Calculated properties

Crystal  System  Method  Remark  Binding energy of the Cu 2p3/2 photoemission line (zero at the Fermi level, calibrated using one measured line) [eV]  Cu 2p3/2 core-level shift with respect to the substrate line [eV]  Cu 2p3/2 initial-state shift vs. the substrate line [eV]  Core-hole screening contribution to the Cu 2p3/2 BE shift relative to the substrate signal [eV]
pristine Cu(111)  surface Cu atom (bonded to 9 Cu, and to C of the adsorbate; level with the adsorbate-free surface's top heavy atom; one of 3 alike) beside the adsorbed product of the step Ni(CO)4 → Ni(CO)3* + CO*, coverage 1.14 per nm²  r²SCAN ΔSCF on r²SCAN+rVV10 geometries  its lab check passed, but had no case like this; the product may have lower forms  933.02  0.21  0.25  -0.04